First-principles data

* epsilon-TiH2, (001) in-plane biaxial strain of +1.6%: r2SCAN (remark: without LO-TO splitting) top zone-centre optical mode 1405 cm-1
* ordered Hf0.5Zr0.5GeO4 (#119): PBE harmonic mean of the directional hole effective masses 2.401 m_e
* β-brass (CuZn) (Pm-3m): WC mean density of states in a window of roughly ±0.2 eV centred on EF 0.244 states/eV per atom, avg. Fermi velocity vF 13.52 10⁵ m/s
* WSeTe (P63mc): optB88-vdW CBM effective mass 0.54 m_e